Rb2CrF6 (rubidium chromium fluoride) (Fm-3m) by r²SCAN+U => mean force-constant self-term for Rb 33 N/m, mean force-constant self-term for Cr 619 N/m, mean force-constant self-term for F 122 N/m
MoTe2 (molybdenum telluride) (P-6m2), absolute temperature 600 K by r²SCAN+rVV10 => median mean free path Λ of thermal energy carriers 42 nm, median speed of heat-carrying phonons 2.2 km/s, thermal-conductivity-weighted median phonon lifetime 18 ps